Simulation summary

formula & space group & system & method & remark & result \\
\hline
O(ads) as an atomic adsorbate on Si-terminated NbSi$_{2}$(10$\bar{1}$2) & - & - & rev-vdW-DF2 & this method missed its lab check; the surface itself rearranges & ΔE$_{f}$ [H$_{2}$O(g)/H$_{2}$(g) reference] -1.45 eV \\
hydrogenated a-SiCN containing 39 atom % H (Si$_{36}$N$_{22}$C$_{28}$H$_{54}$ supercell) & - & reaction Si-CH3 + H2S → Si-SH + CH4 of one molecule with one Si-CH3 bond, attack on Si bonded to 1 N and 3 C, cleaving one 1.87 Å bond to C that carries 3 H and 1 Si, at 111°, 111° and 112° to that bond, site chosen for low TS energy & transition-state theory on r2SCAN+rVV10 & not checked against measurements; the glass is a bond-switching model; may be several orders of magnitude too high; the highest of 2 saddles; a higher saddle may lie on the way; no tunnelling or back reaction & log₁₀ of the elementary-step rate constant in s⁻¹ once the molecule has reached the bond, at 25 °C -13.6; log10 of the number of reactions per bond per second at 25 °C when equilibrated with the gas at 1 bar -16.6 \\
amorphous indium-gallium oxide (1:5 In:Ga) & - & In atom (bonded to 6 O; 3.70 Å from the defect) at an O vacancy holding one H (charge -1; as H on metal; the missing O was bonded to 3 Ga; nearest metals Ga at 1.6 Å, In at 1.8 Å, Ga at 2.1 Å, Ga at 3.1 Å and Ga at 3.4 Å) & HSE06 on r2SCAN geometries & such values missed their lab check, which had only other elements; a learned potential made the glass; metals trap two of the electrons, and in HSE06 such forms are almost never as stable as charge +1; the sign means little, as η is near 1 & indium-115 quadrupolar coupling C_Q 231 MHz \\
hydroxylated monoclinic ZrO2(-111), with 4.5 bridging OH per nm² & - & reaction O-HfCl3* + H2O → O-HfCl2(OH)* + HCl (co-reactant's ligand exchange; following O-H* + HfCl4 → O-HfCl3* + HCl; the grafted Hf is bonded to two O and one OH of the surface), 1.33 nm² cell & r2SCAN+rVV10 & the saddle covers only part of the step & q$_{Bader}$ of the reacting Hf atom at the TS 2.60 e; q$_{Bader}$ of the reacting Cl atom at the TS -0.75 e; q$_{Bader}$ of the reacting O atom at the TS -1.25 e; q$_{Bader}$ of the reacting H atom at the TS 0.63 e \\
wurtzite Al0.75Sc0.25N with Be on 2.08% of the cation sites and O on 2.08% of the anion sites & - & stress-free, one quasi-random Al35Sc12BeN47O cell & r2SCAN+rVV10 & this method missed its lab check & electromechanical coupling coefficient k_t² 16.6 % \\
InGaZnO$_{4}$ quenched into the amorphous state at 3 K ps⁻¹ & - & O atom (bonded to 1 In, 1 Ga and 1 Zn at 1.83 to 2.07 Å), defect-free, melt-quenched sample 8 & r²SCAN & such values missed their lab check; a learned potential made the glass; the sign means little, as η is near 1 & ¹⁷O quadrupolar coupling constant C_Q 2.99 MHz; electric field gradient asymmetry parameter 0.94 \\
unsupported 2-cation-layer slab model of the rutile (P42/mnm) TiO$_{2}$ (100) surface & - & unpassivated & LDA on r2SCAN+rVV10 geometries & not checked against measurements; the film left that phase as it relaxed, and what it became depends on the search; these methods wrongly put other TiO2 phases below rutile & energy relative to bulk rutile (P42/mnm) 819.5 meV per cation \\
NiAs-type IrSn & #194 & - & r2SCAN + SOC & not checked against measurements & combined area of the spin-up and spin-down Fermi surfaces 26.8 Å⁻²; average carrier speed at the Fermi level 8.48 ×10⁵ m/s; density of states at the Fermi level 0.403 states/(eV atom) \\
polar o-phase (Pca21) Hf$_{0.5}$Zr$_{0.5}$O$_{2}$ (001) film with 3 layers of metal ions and vacuum on both sides & - & polar axis c, Hf and Zr in alternate planes, 1×2 cell, with 1 × (O²⁻ added on the positive face and O²⁻ taken off on the negative face) per 53 Å² cell, faces named by its polarization as cut & r2SCAN+rVV10 & not checked against measurements; the film left that phase as it relaxed, and what it became depends on the search & ECoN in cation layer 1 (numbered from the positive face of the polarization) 4.8; ECoN in cation layer 2 (numbered from the positive face of the polarization) 5.9; ECoN in cation layer 3 (numbered from the positive face of the polarization) 4.9 \\
(100)-oriented Si$_{0.5}$Ge$_{0.5}$ (2×1 surface reconstruction, termination of 1 Cl/dimer atom) & - & one impact of a neutral 25 eV Ar atom, normally incident, aimed 1.58 Å from Cl at height 1.9 Å and 1.82 Å from Si at depth 2.5 Å, substrate temperature 0 K, depths relative to the highest substrate atom, negative above it & r2SCAN molecular dynamics & the total energy wasn't well conserved; one trajectory, not a mean & E$_{kin}$,proj(t = 1.2 fs) 25.02 eV; E$_{kin}$,proj(t = 7.1 fs) 24.97 eV; E$_{kin}$,proj(t = 13 fs) 24.37 eV; E$_{kin}$,proj(t = 19.1 fs) 21.72 eV; E$_{kin}$,proj(t = 24.4 fs) 17.83 eV; E$_{kin}$,proj(t = 25.8 fs) 16.92 eV \\
formation of the Br⁺ fragment ion from gaseous RuCl2Br⁺ by neutral loss of RuCl2 & - & - & ωB97M-V//ωB97X-D3(BJ) & not checked against measurements; a ground state's spin is unsure & ΔE$_{diss}$(0 K) 3.86 eV \\
the gas-phase ion-pair formation e⁻ + CH2SiH3 → SiH3⁺ + CH2⁻ + e⁻ & - & parent molecule: silylmethyl radical & ωB97M-V//ωB97X-D3(BJ) & not checked against measurements & thermochemical reaction threshold ΔE(0 K) 11.54 eV \\
gas-phase ion-pair formation e⁻ + Hf(NH2)3(NMe2) → Hf(NH2)2(NMe2)⁺ + NH2⁻ + e⁻ & - & - & r2SCAN-D4//ωB97X-D3(BJ) & not checked against measurements & thermochemical reaction threshold ΔE(0 K) 9.44 eV \\
gas-phase reaction SiH3(nPr) → SiH2 + C3H8 & - & - & transition-state theory on r2SCAN-D4//PBE0-D3(BJ) & not checked against measurements & log10 k∞ (s⁻¹) at 200 °C -16.6; log10 k∞ (s⁻¹) at 300 °C -11.3; log10 k∞ (s⁻¹) at 400 °C -7.5 \\
bixbyite In$_{2}$O$_{3}$ & #206 & In vacancy, charge +1, spin 1, on the In site with 6 O at a mean 2.19 Å, about C1 symmetry, nucleus: In with 5 O at 2.10 to 2.19 Å, 4.58 Å from the atom with the most spin, mean of 2 alike & PBEsol on HSE06 geometries & a lower, rearranged state exists; the state is in doubt & ¹¹⁵In nuclear quadrupole coupling constant 276 MHz; net unpaired spin inside the atomic Voronoi polyhedron 0.000 electrons \\
H at the (10-13)[1-210] symmetric tilt grain boundary in hcp Ru & - & substituting for Ru 0.5 Å from the boundary plane, one solute atom per 0.67 nm² & r²SCAN & this method missed its lab check; the solute relaxes over 1 Å off that site & segregation energy relative to an interstitial site in bulk Ru (negative = favorable segregation) 1.51 eV \\
wurtzite Al0.75Sc0.25N with Mg on 2.08% of the cation sites and Hf on 2.08% of the cation sites & - & stress-free, one quasi-random Al34Sc12HfMgN48 cell, single domain & LDA & the same calculation in r2SCAN+rVV10 missed its lab check & piezoelectric charge constant d33 20.7 pm/V; piezoelectric charge constant d31 -7.6 pm/V; piezoelectric charge constant d15 -3.0 pm/V; film piezoelectric modulus d33,f under substrate clamping, along c 11.35 pm/V \\
gas-phase reaction Sn(SiMe3)Cl3 → SnCl3 + SiMe3 & - & - & ωB97M(2)//PBE0-D3(BJ) & - & bond dissociation enthalpy, ΔH_298 309.0 kJ/mol \\
O$_{2}$(a) → 2 O(a), CoSi(100), Co/Si termination & - & - & r2SCAN+rVV10//rev-vdW-DF2 & the same calculation in rev-vdW-DF2 missed its lab check; it probably has a faster way to split; the slab's lower magnetic state isn't used & E$_{a}$ from the adsorbed reactant 0.22 eV; transition-state energy relative to the gas-phase reactant -2.06 eV \\
SiI$_{4}$ adsorbate on a tetragonal MoSi$_{2}$(112) slab with Si termination and a pre-existing Si adlayer of 7.3 atoms/nm² & - & 1.24 nm² surface supercell & rev-vdW-DF2 & this method missed its lab check on clean surfaces; an adsorbate has partly split; an adsorbed state may be short-lived; the search may have missed a lower arrangement of the layer; it binds differently on the clean surface & adsorption energy difference from the bare surface (positive if weaker) 1.18 eV \\
amorphous indium-zinc oxide (2:1 In:Zn) & - & In atom (with a share of the trapped electrons; neighbours O at 2.04, 2.18 and 2.31 Å; nearest metal In at 2.71 Å; 3.06 Å from the defect) at interstitial H (charge -1; as a hydroxyl; nearest metals Zn at 2.2 Å, In at 2.6 Å, Zn at 2.9 Å, In at 3.1 Å and In at 3.1 Å) & r²SCAN & a learned potential made the glass; the structure isn't a minimum in HSE06; it may ionize in a larger cell; metals trap two of the electrons, and in HSE06 such forms are almost never as stable as charge +1; includes a lasting rearrangement of the glass & defect-induced increase in the s-electron population of the atom's sphere 0.21 \\
shorted thin-film capacitor of wurtzite-structured GaN(0001) with Hf-terminated HfN(111) as top and bottom electrodes & - & t = 8 cation layers, B1 HfN strain-matched to the film, single-domain state & PBEsol on r2SCAN+rVV10 geometries & the same calculation in r2SCAN+rVV10 missed its lab check; an interface reacted; a band edge is near the Fermi level in r2SCAN+rVV10, so carriers may spill into the film; includes any change in the interface's bonding & n-type Schottky barrier for P away from the electrode relative to P toward it 1.12 eV \\
Cu & #225 & substitutional Mo atom & RPBE + defect scattering theory & - & residual resistivity per atomic percent in the dilute limit 18.3 μΩ cm per at.% \\
V_N near the SiO$_{2}$/Si$_{3}$N$_{4}$ interface & - & a-Si$_{3}$N$_{4}$ side, 1.8 Å from interface 1, site with 3 Si nearest neighbors & HISS & one site in one model; a metastable level in HSE06; the defect moves or rebonds away from this site; the same calculation in HSE06 missed its lab check & thermodynamic transition level ε(+1/0) relative to the valence band maximum of amorphous Si$_{3}$N$_{4}$ 2.96 eV; thermodynamic transition level ε(0/-1) relative to the valence band maximum of amorphous Si$_{3}$N$_{4}$ 3.07 eV \\